Simulation summary

With HSE06 hybrid DFT, we obtain for Ga on Si's site next to N on O's site in α-quartz SiO2 (P3221) (charge -1, spin 1/2, about C1 symmetry, nucleus: O with 1 Si at 1.58 Å and 1 Ga at 1.81 Å, 2.98 Å from the atom with the most spin) an isotropic hyperfine parameter a for ¹⁷O of -0.59 MHz, an A_dip(¹⁷O) (A∥ = A_iso + 2A_dip) of -1.35 MHz, a ¹⁷O quadrupole coupling constant of -4.41 MHz, a nuclear quadrupole coupling asymmetry η of 0.48, a Voronoi spin population of the atom of 0.005 electrons and a p-projected spin magnetization within the atom's PAW sphere of 0.005 electrons.
Calculations on a complex of titanium substituting for hafnium and the oxygen vacancy (Ti_Hf–V_O) in baddeleyite-type HfO2 (charge -1, spin 1/2, on the O site with 3 Hf at a mean 2.08 Å, about C1 symmetry, nucleus: O with 2 Hf at 2.02 to 2.09 Å and 1 Ti at 2.04 Å, 2.04 Å from the atom with the most spin) with r²SCAN on HSE06 geometries (remark: in a test radical the isotropic part was over 25% off the all-electron value) yield an isotropic hyperfine parameter a for ¹⁷O of 5.55 MHz and an A_dip(¹⁷O) (A∥ = A_iso + 2A_dip) of -1.24 MHz.